Calculated properties

| formula | space group | system | method | remark | surface energy [J/m²] | measured |
|---|---|---|---|---|---|---|
| LaY$_3$Hf$_2$Ta$_2$N$_{10}$(100) surface | #1 | - | r²SCAN | - | 1.60 | - |
| Bi2Pt2O7 | Fd-3m | (110) surface | r²SCAN | - | 1.11 | - |
| Ta2NiRh2Ir3 | P-4m2 | (110) surface, no spin | r²SCAN | - | 3.14 | - |
| Na$_2$Ca$_3$Co$_8$Ge$_8$(001) surface | #139 | nonmagnetic calculation | r²SCAN+rVV10 | - | 0.36 | - |
| Si16C15N | Cm | (001) surface | r²SCAN | may be polar | 3.18 | - |
| CaGaAlO$_4$(001) surface | #74 | - | r²SCAN | may be polar | 1.73 | - |
| Ac$_2$CuGa$_3$(10$\bar{1}$1) surface | #191 | - | r²SCAN | - | 1.08 | - |
| Ni13Pd5In6N4 | P4/mmm | (001) surface, no spin | r²SCAN | - | 1.28 | - |
| TiNiSb(331) surface | #216 | - | r²SCAN | - | 1.23 | - |
| Sr$_4$Ga$_6$O$_{12}$(O$_2$) | #160 | (01$\bar{1}$2) face | r²SCAN | - | 1.07 | - |
| La$_2$Y$_3$Si$_3$C(10$\bar{1}$2) surface | #193 | - | r²SCAN | - | 0.74 | - |
| orthorhombic GeS(301) surface | - | - | r²SCAN | - | 0.21 | - |
| RuInGa$_2$(112) surface | #136 | - | r²SCAN+rVV10 | - | 1.44 | - |
| Bi$_4$GeTe$_4$(10$\bar{1}$3) surface | #164 | - | r²SCAN+D4 | - | 0.43 | - |
| La$_5$Th$_3$Ge$_6$(10$\bar{2}$) surface | #1 | - | r²SCAN | - | 1.06 | - |
| MgZrCo4 | F-43m | (111) surface | r²SCAN | - | 2.11 | - |
| ordered BeTe$_{0.5}$Se$_{0.5}$(100) surface | #26 | - | r²SCAN+rVV10 | - | 0.53 | - |
| Nb5CoGa2 | I4/mcm | (110) surface | r²SCAN | - | 2.18 | - |
| BaCdO$_2$(001) surface | #62 | - | r²SCAN | - | 0.91 | - |
| Cu$_{24}$Al$_7$Sn(211) surface | #221 | - | r²SCAN | - | 1.57 | - |
| Na4TeO5 | P-1 | (11-1) surface | r²SCAN+rVV10 | - | 0.76 | - |
| InGa$_3$S$_5$(011) surface | #1 | - | r²SCAN+rVV10 | - | 0.47 | - |
| Sr$_{23}$AgZr$_4$O$_{32}$(110) surface | #65 | - | r²SCAN | - | 0.62 | - |
| Chevrel-phase MgMo$_3$Se$_4$(001) surface | #2 | - | r²SCAN | - | 0.60 | - |
| Ni$_4$GeAs(001) surface | #62 | nonmagnetic calculation | r²SCAN | - | 1.31 | - |
| Hf2FeIr5B2 | P4/mbm | (210) surface | r²SCAN | - | 2.75 | - |
| MgO(20$\bar{2}$1) surface | #194 | - | r²SCAN | may be polar | 1.99 | MgO (Fm-3m): surface energy 1.2 J/m² (single crystal, solid-vapour) |
| CaLu$_2$O$_4$(110) surface | #91 | - | r²SCAN | perhaps lowered by a distortion | 1.29 | - |
| Ti$_2$Os(01$\bar{1}$1) surface | #164 | - | r²SCAN | - | 2.41 | - |
| PbCdBr$_4$(111) surface | #13 | - | r²SCAN+rVV10 | - | 0.25 | - |
| Ni$_2$CuZn$_2$Si(103) surface | #123 | nonmagnetic calculation | r²SCAN | - | 1.39 | - |
| Ni$_5$Pt$_3$(0001) surface | #166 | - | r²SCAN | - | 1.31 | - |